r2SCAN on r2SCAN+rVV10 geometries gives a surface Zn atom (bonded to 3 O, and to N of the adsorbate; 1.2 Å below the adsorbate-free surface's top heavy atom; one of 2 alike) beside intact adsorbed SiMe2(NMe2)2 on hydroxyl-terminated wurtzite ZnO(0001) with bridging OH at a surface density of 5.6 nm⁻² (coverage 0.92 × 10¹⁴ cm⁻²) (remark: the slab has an unscreened polarization field; a bond of the surface opens) a Bader charge of Zn (ground state) of 1.25 e, a Bader charge of Zn (with the core hole, counting its charge) of 1.82 e and a range of the initial-state Zn 2p3/2 shifts over the like atoms (highest less lowest) of 0.24 eV.

r2SCAN predicts that a defect pair of hydrogen in an interstitial position and a chlorine-on-selenium substitution in zinc-blende ZnSe (defect charge of 0) has a Bader charge of Zn (mean over 2 atoms 2.0 Å from the defect's centre) of 0.85 e, a Bader charge of Zn (mean over 2 atoms 3.1 Å from the defect's centre) of 0.86 e, a Bader charge of Se (mean over 4 atoms 3.7 Å from the defect's centre) of -0.79 e, a Bader charge of Se (mean over 2 atoms 4.0 Å from the defect's centre) of -0.80 e, a Bader charge of Zn (mean over 2 atoms 4.2 Å from the defect's centre) of 0.80 e and a Bader charge of Se (mean over 4 atoms 4.6 Å from the defect's centre) of -0.79 e.

r2SCAN predicts that Zn on Ti's site in amorphous Ti35Al15N50 (mean over sites) (remark: a learned potential made the glass) has a Bader charge of Zn of 0.89 e, a Bader volume of Zn of 11.2 Å³, a magnetic moment of Zn of 0 μB and a distance from Zn to its nearest atom of 2.02 Å.

r2SCAN gives zinc diffusion by exchange with a vacancy in Ti$_{3}$SiC$_{2}$ (space group P6$_{3}$/mmc) (substitutional on the Si site, paired with V_Si) a Bader charge of Zn (in the lowest state) of -0.71 e, a magnetic moment of Zn (in the lowest state) of 0 μB, a relaxation volume (in the lowest state) of 3.1 Å³, a shortest Zn-Ti distance (in the lowest state) of 2.73 Å and a shortest Zn-Si distance (in the lowest state) of 2.92 Å.

r2SCAN on r2SCAN+rVV10 geometries gives a surface Zn atom (bonded to 4 O; 2.6 Å below the adsorbate-free surface's top heavy atom) beside the adsorbed product of the step O-BCl2* + H2O → O-BCl(OH)* + HCl (earlier: BCl3 binds at O-H and loses Cl as HCl) on amorphous InGaZnO$_{4}$ bearing 6.9 OH groups per square nanometer (coverage 0.86 × 10¹⁴ cm⁻²) (remark: one small patch, and a learned potential made the glass; the surface is metastable, as it has a lower form; the product may have lower forms) a Bader charge of Zn (ground state) of 1.30 e and a Bader charge of Zn (with the core hole, counting its charge) of 1.90 e.

r2SCAN predicts that zinc diffusion by exchange with a vacancy in RuTi (space group Pm$\bar{3}$m) (substitutional on the Ti site, paired with V_Ti) has a Bader charge of Zn (in the lowest state) of 0.16 e, a magnetic moment of Zn (in the lowest state) of 0 μB, a relaxation volume (in the lowest state) of -8.3 Å³, a shortest Zn-Ru distance (in the lowest state) of 2.68 Å and a shortest Zn-Ti distance (in the lowest state) of 2.98 Å.

r2SCAN gives an extra Zn atom in amorphous Ta3N5 (charge +2, mean over cells' lowest sites) (remark: a learned potential made the glass) a Bader charge of Zn of 1.21 e and a net spin moment of 0.0 μB.